Computed values

Crystal  Symmetry  System  Theory  Remark  Result  measured
RhCu3  Cmmm  -  PET-OMAD-S (machine-learned potential)  -  atomic volume 12.0 Å³/atom  -
InAu  Pm3̄m  -  PBE  -  formation energy from the elements -0.11 eV atom⁻¹  InAu (phase not stated): formation enthalpy -10.8 kcal/mol (298.15 K)
In2SeS  P3m1  at 1.5 GPa  PBE+D3(BJ)  -  a 3.918 Å; unit cell dimension c 15.93 Å; density ρ 5.344 g/cc; ⟨dNN⟩ 2.581 Å; shortest S–neighbor distance in the first coordination shell 2.534 Å; largest S–ligand distance in the first coordination shell 2.535 Å  -
Ni₂PtFe₉  P4/mmm  at a pressure of 5 GPa  PBEsol  -  (V − V0)/V0 -3.195 %  -
InAuO₂  R3̄m  -  PBEsol  -  average DOS within approximately ±0.2 eV of the Fermi level 0.173 states/eV per atom; Fermi-surface average of vF 1.902 10⁵ m/s  -
ordered Zr₀.₂₅Ti₀.₇₅Si  Pm  at a pressure of 4 GPa  r2SCAN  -  a 5.047 Å; cell parameter along the b axis 3.647 Å; unit cell dimension c 6.586 Å; density ρ 4.755 g/cc; ⟨dNN⟩ 2.487 Å; shortest Ti–neighbor distance in the first coordination shell 2.545 Å  -
Ge2Si9C  P3m1  +1.6% biaxial strain in the (0001) plane, other dimensions held  PBEsol  -  average DOS within approximately ±0.4 eV of the Fermi level 0.087 states/eV per atom; strain energy per atom 6.527 meV/atom; half-trace of the in-plane stress tensor (compression negative) 3.443 GPa  -
SnGe4SiN8  R3m  -  PBE  -  formation energy from the elements -0.15 eV atom⁻¹  -
VSiC₂  P3m1  under biaxial strain of -0.8% in the (0001) plane  PBEsol  -  average DOS within approximately ±0.2 eV of the Fermi level 0.432 states/eV per atom; strain energy per atom 1.918 meV/atom; half-trace of the in-plane stress tensor (compression negative) -3.353 GPa  -
cubic BAs  -  -  GFN1-xTB (tight binding)  -  theoretical band gap Eg 1.25 eV  band gap 1.81 eV (cubic)
CaMn2Te3  P-3m1  -  HSE06  not the ground state  net magnetic moment μ 1.67 Bohr magnetons per atom  -
In5Sb4Bi  R3m  -  PBE  -  density ρ 5.662 g/cc; ⟨dNN⟩ 2.882 Å; a 4.726 Å; unit cell dimension c 57.77 Å; mean In-site bond distance (CN = 4) 2.893 Å  -
TaHf₂C₃  I4/mmm  -  PET-MAD-S 1.6 (machine-learned potential)  -  second-order elastic constant C44 129.2 GPa; VRH Poisson's ratio 0.214; speed of sound (longitudinal, polycrystalline) 5.833 km s⁻¹; vt (polycrystal) 3.518 km s⁻¹; θD from elastic constants 506.6 K  -
LuY₂LaO₆  P3m1  -  SevenNet-0+D3(BJ) (machine-learned potential)  -  second-order elastic constant C44 70.24 GPa  -
NiCo2SiGe  P-6m2  +3% biaxial strain in the (0001) plane  SevenNet-l3i5 (machine-learned potential)  -  atomic volume 12.9 Å³/atom  -
Hf₂SnSrO₆  P4/mmm  -  PBE  -  atomic volume 14.2 Å³/atom  -
CsCl-type ZnLa  Pm3̄m  under biaxial strain of -3% in the (111) plane  PET-OMAD-S (machine-learned potential)  without LO-TO splitting  maximum zone-center phonon frequency (no LO-TO splitting) 140 cm^-1  -
AgCo  P6̄m2  -  PBE  -  average DOS within approximately ±0.2 eV of the Fermi level 0.976 states/eV per atom; Fermi-surface average of vF 3.492 10⁵ m/s; spin polarization around the Fermi energy -69.26 %; maximum site-projected spin moment 1.787 μ_B  -
PtTaSe₄  P2/m  -  r2SCAN+D3(BJ)  -  mean Se-site bond distance (CN = 3) 2.565 Å  -
ZrHfGe₂O₈  I4̄  under biaxial strain of -2% in the (001) plane  PBEsol  -  strain energy per atom 12.76 meV/atom; half-trace of the in-plane stress tensor (compression negative) -10.01 GPa  -
Sb₂SeTe₂  -  nanosheet, biaxial in-plane strain ε = +0.8%  PET-MAD-S 1.6 (machine-learned potential)  -  strain energy per atom 0.942 meV/atom; mean in-plane 2D stress (positive = tensile) 0.596 N/m  -
Ni₄HfCaSi₄  C2/m  uniaxially strained by -2% along [100]  PBEsol  -  atomic volume 13.9 Å³/atom  -
Cu₂CeSiGe  I4mm  under biaxial strain of +1.6% in the (100) plane  LDA  -  maximum site-projected spin moment 0.449 μ_B  -
PtSnSe₄  -  nanosheet, biaxial in-plane strain ε = +1.5%  PET-MAD-S 1.6 (machine-learned potential)  -  strain energy per atom 4.993 meV/atom; mean in-plane 2D stress (positive = tensile) 1.247 N/m  -
monoclinic HfO₂  P2₁/c  (100) plane strained biaxially by +3%, remaining dimensions unchanged  PBE  -  strain energy per atom 29.50 meV/atom; half-trace of the in-plane stress tensor (compression negative) 12.11 GPa  -
WMo4  Fmmm  +5.4% shear strain between [001] and [010]  PET-OMAD-S (machine-learned potential)  -  strain energy per atom 17.14 meV/atom; σ_shear 6.672 GPa  -
GaY₄N₅  R3m  -  PBEsol  -  atomic volume 16.6 Å³/atom  -
CrAgSeTe  R3m  under biaxial strain of -3% in the (0001) plane  PBEsol  -  atomic volume 25.9 Å³/atom  -
ordered GaP₀.₁₂₅As₀.₈₇₅  Pm  -  PET-OMAD-S (machine-learned potential)  -  atomic volume 22.4 Å³/atom  -
Cd₂RhW  Fm3̄m  -  PBE  doubtful: the cell is unstable against strain in DFT  second-order elastic constant C11 125.9 GPa; second-order elastic constant C12 157.5 GPa; second-order elastic constant C44 78.80 GPa  -
ordered Mg₀.₅Zn₀.₅O  P3m1  ordered, space group P3m1, 33% unlike pairs  SevenNet-l3i5 (machine-learned potential)  -  ΔE relative to the P3m1 ordered structure (17% unlike pairs) -2.869 meV/atom  -
TaLaO₄  P2/c  -  PBE0  -  theoretical min. direct gap 6.584 eV  -